At the DFT (r2SCAN) level, an O atom (bonded to 1 In and 2 Ga; 3.31 Å from the defect) at an O vacancy holding two H (charge +2; as one H on metal and a hydroxyl; the missing O was bonded to 3 In and 1 Ga; nearest metals Ga at 1.9 Å, In at 2.3 Å, In at 2.4 Å, In at 2.6 Å and In at 3.5 Å) in reduced-density amorphous InGaZnO4 (ρ = 5.53 g cm⁻³) (remark: such values missed their lab check; a learned potential made the glass; includes a lasting rearrangement of the glass) shows a NQCC C_Q for ¹⁷O of 4.42 MHz and a quadrupole asymmetry parameter η of 0.38.